sulvanite Cu3NbS4 (space group P-43m), neutral Nb vacancy, 32-atom cell, from the pure elements
functional: r²SCAN+rVV10
remark: doubtful: it includes the strain energy of another functional's geometry
defect formation energy: 5.93 eV

monoclinic N3Sc2Y (space group P2/m, No. 10), Y(Sc)^{0} (site 1 of 3), 24-atom cell, from the pure elements
functional: LDA
remark: doubtful: it includes the strain energy of another functional's geometry
defect formation energy: 0.14 eV

Hf2TiC3 (space group P-3m1), neutral Ti-on-Hf antisite, 24-atom cell, from the pure elements
functional: r²SCAN+rVV10
remark: doubtful: it includes the strain energy of another functional's geometry
defect formation energy: 0.53 eV

monoclinic ordered Al0.5Ga1.5O3 (space group Cm, No. 8), Vac(Ga)^{0} (site 3 of 3), 30-atom cell, from the pure elements
functional: PBEsol
defect formation energy: 9.54 eV

trigonal PtSSe3Sn (space group P3m1, No. 156), Sn(S)^{0}, 24-atom cell, from the pure elements
functional: PBE
remark: doubtful: it includes the strain energy of another functional's geometry
defect formation energy: 1.39 eV

hexagonal AlGaIn2O6 (space group P-6m2, No. 187), Vac(O)^{0} (next to 1 Ga and 3 In), 40-atom cell, from the pure elements
functional: PBE
defect formation energy: 4.14 eV

Ga4TeSe2S (space group P3m1), neutral Ga vacancy (site 2 of 4), 32-atom cell, from the pure elements
functional: MACE-MPA-0+D3(BJ) (machine-learned potential)
defect formation energy: 1.25 eV

ScGa3Al2N6 (space group P3m1), neutral Al vacancy (site 2 of 2), 36-atom cell, from the pure elements
functional: LDA
defect formation energy: 10.09 eV

tetragonal BrClF2Pb2 (space group P4mm, No. 99), O(i)^{0}, 24-atom cell, from the pure elements
functional: PBE
remark: doubtful: it includes the strain energy of another functional's geometry
defect formation energy: 1.21 eV

half-Heusler BiNiY (space group F-43m, No. 216), Bi(Y)^{0}, 24-atom cell, from the pure elements
functional: PBE
remark: doubtful: it includes the strain energy of another functional's geometry
defect formation energy: 3.17 eV

W3Ge2Si4 (space group Fmm2), neutral Ge-on-Si antisite (next to 5 Si and 5 W), 27-atom cell, from the pure elements
functional: PBE
defect formation energy: 0.64 eV

monoclinic Co2Mn3Ni7 (space group P2/m, No. 10), Vac(Ni)^{0} (site 4 of 5), 24-atom cell, from the pure elements
functional: r2SCAN
defect formation energy: 1.96 eV

paraelectric antimony sulfoiodide, Sb(S)^{0}, 24-atom cell, from the pure elements
functional: r²SCAN+D3(BJ)
defect formation energy: 1.85 eV

PdAuSn8 (space group C2), neutral Sn vacancy (site 2 of 2), 30-atom cell, from the pure elements
functional: PBE
defect formation energy: 0.77 eV

In4Sb3As (space group P-43m), neutral As interstitial, 32-atom cell, from the pure elements
functional: PBE
defect formation energy: 1.85 eV

AlB2-type hafnium diboride, H(i)^{0}, under +1.6% of biaxial strain in the (0001) plane, 24-atom cell, Hf-rich
functional: PBEsol
defect formation energy: 1.49 eV